Calculated properties

We ran DFT (PBEsol) on fcc Ni (1 1 1) (9.9 Å slab) and found that its density of states within about 0.2 eV of the Fermi energy is 1.666 states/eV per atom, its degree of spin polarisation around E$_F$ is -80.57 % and its largest on-site spin moment is 0.681 μ_B.

When a two-dimensional structure of BrC$_2$IY$_2$ (#8) (1L nanosheet) is calculated with PBE+D3(BJ) (remark: doubtful), the workfunction is 4.5 eV.

When a two-dimensional structure of Hf$_2$SSe$_3$ (#8) (3-layer-thick film) is calculated with PBE+D3(BJ), the cleaving energy is 0.4 J/m^2.

We ran DFT-LDA on a two-dimensional structure of MoSeTe (#160) (1L nanosheet) and found that its ΔH$_f$ is -0.4 eV atom⁻¹.

When V substituting for Cr in a sheet of GeCrTe3 (1 in 6) is calculated with DFT (PBE), the electron affinity χ is 5.0 eV.

When a neutral germanium-site vacancy (next to 6 Co and 3 Ti) in Co$_3$Ge$_2$SiTi$_3$ (#143) (27-site supercell) is calculated with DFT (PBEsol), the density of states within about 0.4 eV of the Fermi energy is 0.804 states/eV per atom.

When a (100)-oriented slab of NiSi$_2$Ti (thickness: approx. 8 Å, indexing: ordered cell, substitution: Ta for outermost Ti) is calculated with r2SCAN meta-GGA, the density of states within about 0.2 eV of the Fermi energy is 0.461 states/eV per atom.

When CoFe (11$\bar{2}$0) (#166) (7.6 Å slab) is calculated with DFT (PBE), the density of states within about 0.2 eV of the Fermi energy is 1.232 states/eV per atom, the degree of spin polarisation around E$_F$ is -66.32 % and the largest on-site spin moment is 2.916 μ_B.

We ran r²SCAN+rVV10 on a two-dimensional structure of Bi$_4$GeSnTe$_8$ (#12) (2-layer-thick film) and found that its electron affinity χ is 4.3 eV.

We ran rSCAN on Al$_8$As$_4$In$_2$P$_5$Sb (#8) (remark: doubtful: it includes the strain energy of another functional's geometry) and found that its ΔH$_f$ is -0.6 eV atom⁻¹.

When C$_4$Ti$_2$WZr (11$\bar{2}$0) (#166) (6.2 Å slab) is calculated with DFT (PBEsol), the density of states within about 0.2 eV of the Fermi energy is 0.394 states/eV per atom.

We ran r²SCAN+D3(BJ) on InGa2AlAs4 (P-4m2) and found that its calculated max. energy gap near E$_F$ is 0.882 eV and its calculated highest occupied to lowest unoccupied eigenvalue gap is 0.882 eV.

When a neutral Sn interstitial in SnGe3Si2N8 (C2) (28-atom cell, from the pure elements) is calculated with r2SCAN meta-GGA (remark: doubtful: it includes the strain energy of another functional's geometry), the formation energy E$_f$ is 7.9 eV.

We ran HSE06@PBE on PPbS$_4$Tl (#62) and found that its calculated max. energy gap near E$_F$ is 2.514 eV and its calculated highest occupied to lowest unoccupied eigenvalue gap is 2.514 eV.

We ran DFT (PBEsol) on AlC$_2$V (10$\bar{1}$0) (#186) (11.4 Å slab) and found that its average nearest-neighbor distance is 1.925 Å, its extent of the slab's atomic coordinates along the surface normal is 10.12 Å and its shortest interatomic distance is 1.843 Å.

We ran HSE06@PBE on a (0001)-oriented slab of CdO$_3$Sn (thickness: approx. 15 Å, indexing: ordered cell, substitution: Mg for outermost Cd) and found that its ionization energy is 7.4 eV.

We ran DFT-LDA on the (100) surface of Al2SeS (Pmn21) (9.4 Å film) and found that its ionization energy is 5.4 eV.

We ran r²SCAN+rVV10 on CMoTi (11$\bar{2}$0) (#156) (7.5 Å slab) and found that its workfunction is 3.6 eV.

When the (110) surface of zinc-blende GaAs (F-43m) (8.1 Å film) is calculated with DFT (PBE), the ionization energy is 5.0 eV. Experiment gives the (110) surface of GaAs (F-43m) an ionisation energy of 5.5 eV (zinc blende, single crystal, (110) face, cleaved in UHV).

We ran r²SCAN+D3(BJ) on a two-dimensional structure of Te$_5$Zr (#63) (1L nanosheet) and found that its cleaving energy is 0.3 J/m^2.

When wulfenite (PbMoO4) (I41/a) is calculated with r2SCAN meta-GGA, the ΔH$_f$ is -2.0 eV atom⁻¹. Measurements on it find a formation enthalpy of -1051.9 kJ/mol (wulfenite, 298.15 K).

We ran PBE+D3(BJ) on a sheet of TiSn2Se6 (R-3) (2 layers) and found that its workfunction is 5.9 eV.

We ran DFT (PBEsol) on substitutional copper on the iron site in AsFeNa (#129) (12.5% Cu doping) (remark: doubtful: the cells may be in different spin or electronic states, so their differences needn't come from the stated change) and found that its density of states within about 0.4 eV of the Fermi energy is 0.603 states/eV per atom, its degree of spin polarisation around E$_F$ is -4.21 %, its net spin magnetization integrated over the cell is 1.828 μ_B and its largest on-site spin moment is 1.606 μ_B.

We ran DFT (PBEsol) on Ba$_2$LaNbO$_6$ (0 1 0) (#12) (9.1 Å slab) and found that its electron affinity χ is 2.9 eV.